Rb2K5Li5Ba5Zn6GeF36 (Cm) / r2SCAN / shear modulus 29 GPa / Young's modulus 76 GPa